With HSE, we obtain for Sc2Ni2Ge in Immm, #71 a theoretical band gap of 0.00 eV. Calculations on ordered PtSe0.5S0.5 in Fmmm, #69 (-2.25% uniaxial deformation along [100]) with OFR2 (remark: doubtful: the gap is so narrow that the bands may be crossed or inverted) yield a theoretical band gap of 0.13 eV. With HSE, we obtain for Zr2TaAuN in P4/mmm, #123 a theoretical band gap of 0.00 eV. Calculations on Cd3Hg3Se2Te4 in C222 with r2SCAN+D3(BJ)-ATM yield a mixing enthalpy with respect to I-4m2 Hg3SeTe2 and I-4m2 Cd3SeTe2 of 4.485 meV/atom. Calculations on Mg4Au4Al3Ga in P-43m, #215 with r²SCAN yield a D(E) averaged from about 0.4 eV below to about 0.4 eV above EF of 0.371 states/eV per atom. With PET-OMAD-S (machine-learned potential), we obtain for Pt2CoAl3 in P4/mmm, #123 (-1.5% uniaxial deformation along [110]) a lowest ω_opt(Γ) (< 0 if imaginary) of 54.12 cm⁻¹. Calculations on HfOS in P4/nmm, #129 with PET-OMat-S+D3(BJ) (machine-learned potential) yield an average lattice thermal conductivity at 300 K of 15.81 W/mK, a lattice contribution to the thermal conductivity normal to the c axis at 300 K of 18.61 W/mK, a lattice thermal conductivity κL along c at 300 K of 10.23 W/mK and an orientation-averaged phonon thermal conductivity at 300 K for isotopically pure material of 15.96 W/mK. Calculations on ZnIrF6 in R-3, #148 with LDA yield a D(E) averaged from about 0.2 eV below to about 0.2 eV above EF of 0.849 states/eV per atom, a spin polarisation of the electronic states near the Fermi level of -94.61 % and a largest local spin magnetic moment μ_spin of 0.476 Bohr magnetons. With GGA-PBEsol, we obtain for Cd3Zn5S5Se3 in P3m1 a theoretical band gap of 1.02 eV. With HSE, we obtain for SrO2 in C2/c, #15 (-2.25% biaxial strain parallel to (001)) a theoretical minimum vertical band gap of 5.465 eV. Calculations on BaSrPd2Si2Ge4 in Amm2, #38 with vdW-DF3-opt1 yield a formation enthalpy of -0.59 eV/atom. With MACE-MPA-0 (machine-learned potential), we obtain for A15 V3Si in Pm-3n a lowest ω_opt(Γ) (< 0 if imaginary) of 125.0 cm⁻¹. With LDA, we obtain for TiMoSe4 in P-6m2 a formation enthalpy of -0.87 eV/atom. Calculations on Ir3Ru in Imm2 with vdW-DF-C09 yield a D(E) averaged from about 0.4 eV below to about 0.4 eV above EF of 1.091 states/eV per atom and a mixing energy relative to Ru and Ir in the P63/mmc structure of -48.25 meV/atom. With HSE, we obtain for Pd2AuCu2 in C2/m, #12 a theoretical band gap of 0.00 eV. With GGA-PBEsol, we obtain for RuAl2 in Fddd, #70 (+1.5% uniaxial deformation along [010]) a lowest ω_opt(Γ) (< 0 if imaginary) of 134.2 cm⁻¹.